Simulation summary

[r2SCAN meta-GGA] orthorhombic V5TaS2 (Immm): product of resistivity and electron mean free path along the least favourable axis = 48.6 ×10⁻¹⁶ Ω m²
[r2SCAN+rVV10] trigonal DyLiTe2 (P-3m1): d_NN(Li–Te) = 3.02 Å, d_NN(Dy–Te) = 3.07 Å